hydroxylated (-111) face of monoclinic-phase HfO2 bearing 2.3 terminal and 2.3 bridging OH groups per square nanometer, surface Hf atom (bonded to 6 O, and to O of the adsorbate; 1.6 Å below the adsorbate-free surface's top heavy atom; one of 2 alike) beside the adsorbed product of the step O-H* + Si(OEt)4 → O-Si(OEt)3* + EtOH, coverage = 0.76/nm2; PBEsol ΔSCF on r2SCAN+rVV10 geometries (remark: its lab check passed, but had no case like this; its calibration, in a metal, may not carry over; the product may have lower forms; less sure for a transition metal in a compound); Hf 4f7/2 core-level binding energy (CLBE, from the surface's pre-adsorption vacuum level, aligned to one measured peak) 21.14 eV